Calculations on a Hf atom (bonded to 6 O at 1.91 to 2.25 Å and 1 Cl at 2.42 Å; bonded to the added Cl; 3.0 Å into the orthorhombic Hf0.5Zr0.5O2 from the electrode's outer plane that the polarization points towards) at Cl on O's site (1.5 Å into the orthorhombic Hf0.5Zr0.5O2 from the electrode's outer plane that the polarization points towards) in a stack of TiN(111)–orthorhombic Hf₀.₅Zr₀.₅O₂–TiN(111) sandwich structure with its oxygen content raised by 5.6 atoms/nm² with PBEsol ΔSCF on r2SCAN geometries (remark: atoms' shifts narrowly missed their lab check; one small model of the interface; the oxide has a head-to-head domain wall; a final state screened by an electron from the metal, up to 1 eV under the poorly screened one; the oxide's binding energies are probably too high) yield a difference of the Hf 4f binding energy from that of gaseous HfF4 (the solid's counted from the Fermi level, and the gas's from the vacuum level) of -8.26 eV. Calculations on a Hf atom (bonded to 6 O at 2.03 to 2.17 Å; 2.0 Å from the defect's centre; 2.8 Å into the monoclinic HfO2(010) from the electrode's outer plane) at an O vacancy (1.8 Å into the monoclinic HfO2(010) from the electrode's outer plane) in a stack of monoclinic-phase HfO₂(010) capacitor with W(110) electrodes and 5.6 excess O atoms per nm² with PBEsol ΔSCF on r2SCAN geometries (remark: atoms' shifts narrowly missed their lab check; one small model of the interface; a final state screened by an electron from the metal, up to 1 eV under the poorly screened one; the oxide's binding energies are probably too high) yield a difference of the Hf 4f binding energy from that of gaseous HfF4 (the solid's counted from the Fermi level, and the gas's from the vacuum level) of -9.16 eV. With PBEsol ΔSCF on r2SCAN geometries, we obtain for a Hf atom (bonded to 4 O at 1.96 to 2.34 Å, 1 Al at 3.05 Å and 1 La at 3.33 Å; bonded to the added La; 2.8 Å into the monoclinic HfO2(001) from the electrode's outer plane) at La on Ti's site (0.5 Å outside the electrode's outer plane) in a stack of Ti₃AlC(001)/m-HfO₂(001)/Ti₃AlC(001) stack (remark: atoms' shifts narrowly missed their lab check; one small model of the interface; atoms move off their sites; the stack's own moments are left out; a final state screened by an electron from the metal, up to 1 eV under the poorly screened one; the oxide's binding energies are probably too high) a difference of the Hf 4f binding energy from that of gaseous HfF4 (the solid's counted from the Fermi level, and the gas's from the vacuum level) of -8.98 eV.